## NbGa2Al (space group #139)
phonons alone in r²SCAN, at 300 K results
r2SCAN electron mean free path at 300 K, including any spin-orbit correction: 20.6 nm
intrinsic (phonon-limited) resistivity ρ at 300 K: 31.10 μΩ-cm

## KCuO2 (space group Cmcm), temperature: 300
r²SCAN+U results
r2SCAN+U Boltzmann-transport lattice thermal conductivity κl along the highest-κ direction at 300 K: 13.32 W m⁻¹ K⁻¹
orientation-averaged κph at 300 K with all elements monoisotopic (Boltzmann transport, r2SCAN with a Hubbard U correction): 6.34 W m⁻¹ K⁻¹
r2SCAN+U BTE 4ph share of heat-carrying phonon scattering at T = 300 K: 14.8 %
mean free path at which the normalized cumulative κph reaches 0.5 at 300 K in r²SCAN+U BTE calculations: 8.3 nm
BTE-calculated LTC along the a axis at 300 K using r2SCAN+U: 2.09 W m⁻¹ K⁻¹
b-axis κL at 300 K from the phonon BTE with r2SCAN+U: 3.36 W m⁻¹ K⁻¹

## LiInO2 (space group #33)
r2SCAN results
ρ: 5.01 g/cc
signed distance to the hull of all other phases (positive above): 77 meV per atom
cohesion energy: 4.29 eV per atom

## ScNb3O8 (space group P-4m2)
r2SCAN results
E_form: -3.0 eV per atom

## MgAl2GeN4(102) slab (space group #121)
r2SCAN results
IP: 5.1 eV

## HgCdZn2S4 (space group I-42m)
r²SCAN+rVV10 results
net spin moment: 0.0 μ_B/atom

## WOF3 (space group P212121)
r²SCAN+U results
E_form: -2.6 eV per atom

## chalcopyrite ZnGeSb2 (space group I-42d)
r²SCAN+rVV10 results
B0: 55 GPa

## LiCuF4(100) slab (space group #140)
r2SCAN results
surface formation energy: 0.2 J m⁻²

## In6Ga2SeS7 (space group #6)
r2SCAN results
r2SCAN electronic dielectric constant: 8.34

## CrTaO4 (space group #10), temperature: 300
Boltzmann equation in PET-OMat, on a structure that the potential relaxed and DFT didn't results
mean ratio of phonon linewidth to phonon frequency at 300 K from the Boltzmann equation with MLIP force constants: 1.70 %
ratio of coherences' conductivity κC to total lattice thermal conductivity at 300 K (Boltzmann equation, machine-learned force field): 2.00 %
relative weight of the four-phonon channel in the scattering of phonons that carry heat, from MLIP-based Boltzmann transport at 300 K: 6.0 %
phonon mean free path at 50% cumulative lattice thermal conductivity at 300 K (BTE, machine-learning potential): 46.8 nm

## Ca2BiMnSe4(001) slab (space group #123)
r²SCAN+rVV10 results
remark: perhaps lowered by a distortion
surface formation energy: 0.4 J m⁻²

## TiGe7O16 (space group #10)
r2SCAN results
theoretical bandgap: 1.9 eV

## Se2S (space group #13), temperature: 900, bands: hse06, carriers: electrons, doping: 19
strained cells' levels (r²SCAN, without spin-orbit coupling) results
deformation potential constant E1 for electrons: 1.9 eV

## ZnInON (space group #29)
r²SCAN+rVV10 results
net spin moment: 0.0 μ_B/atom

## NaBiTe2(210) slab (space group #227)
r2SCAN results
surface formation energy: 0.3 J m⁻²